Task: estimate the DD-r2SCAN result for the B_Al–Y_Al complex in wurtzite AlN (P63mc, No. 186) (most stable geometry for each charge state) (remark: not checked against measurements).
Answer: relaxation volume (charge state +1, electron reservoir at the VBM) 8.4 Å³, relaxation volume in charge state +1 with the Fermi level at the conduction band minimum 15.5 Å³, strain derivative of the defect formation energy, dE_f/dε, for biaxial tension in the (001) plane, q = +1, EF at the VBM -147 meV/%, minimum ∂E_form/∂ε over orientations, uniaxial tension along [100] with lateral relaxation, charge state +1, Fermi level at Ev -97 meV/% and maximum strain derivative of the defect formation energy over orientations, uniaxial tension along [100], charge state +1, Fermi level at the VBM 36 meV/%

Q: What does rev-vdW-DF2 give for the band of the O-H stretch of OH bonded to Ga and In (one mode per cell) at the reacting site after the step O-H* + O-SiH2(NEt2)* → (O)2SiH2* + HNEt2 (earlier: SiH2(NEt2)2 binds at O-H and loses NEt2 as HNEt2) on InGaZnO4 (amorphous, surface OH: 6.9 nm⁻²) (computational cell 1.2 nm² in area) (remark: not checked against measurements; one small patch, and a learned potential made the glass; the product may have lower forms)?
A: The IIR per cell (E ⊥ surface) is 4.8 km/mol.

Q: What does LDA give for wurtzite Zn0.67Mg0.33O doped with Sc (8.33% of cation sites), charge-compensated by cation vacancies (4.17% of cation sites) (zero stress, one Zn26Mg16Sc4O48 special quasirandom structure (SQS)) (remark: the same calculation in r2SCAN+rVV10 missed its lab check)?
A: The basal-plane high-frequency permittivity ε∞,11, 3 ∥ c is 3.87 and the εzz^∞ (z ∥ c) is 3.99.

Q: What does HSE06 give for Ag_Al in corundum (Al2O3) (total magnetic moment 0 μB for q = +2 and 1 μB for q = +1) (remark: such barriers missed their lab check, and real ones can be far lower)?
A: The hole capture barrier Eb (classical, CCD, initial charge state q = +1) is 0.01 eV and the hole capture barrier from Marcus theory (initial charge state +1) is 0.02 eV.